Calculated properties

formula; symmetry; method; result
Mn₂₃FeO₃₂; P1̄, no. 2; r²SCAN+U; "electrons per atom (filled shells, Mn 3d) 5.0; band centre from the valence band top (filled shells, Mn 3d) -3.45 eV; electrons per atom (filled shells, Fe 3d) 5.7; band centre from the valence band top (filled shells, Fe 3d) -6.33 eV; electrons per atom (filled shells, O 2p) 5.1; band centre from the valence band top (filled shells, O 2p) -3.99 eV"
Rb₆CdO₄; P6₃mc, no. 186; r²SCAN; "electrons per atom (filled shells, Rb 4p) 6.0; band centre from the valence band top (filled shells, Rb 4p) -10.83 eV; electrons per atom (filled shells, Cd 4d) 10; band centre from the valence band top (filled shells, Cd 4d) -6.52 eV; electrons per atom (filled shells, O 2p) 5.4; band centre from the valence band top (filled shells, O 2p) -0.49 eV"